{"formula": "InGaZnO4 (amorphous, low density, 4.75 g/cm³)", "case": "In atom (neighbours O at 1.99, 2.05, 2.09 and 2.11 Å; nearest metal In at 3.21 Å; 3.85 Å from the defect) at interstitial H (charge +1; as a hydroxyl; nearest metals Ga at 2.4 Å, In at 2.7 Å, Ga at 3.3 Å, Zn at 3.5 Å and Ga at 3.7 Å)", "xc": "r2SCAN ΔSCF", "remark": "not checked against measurements; a learned potential made the glass; without the cell's charged background, about 0.2 eV higher per unit of positive charge", "ΔBE(In 3d) relative to the In mean in the defect-free film [eV]": 0.20}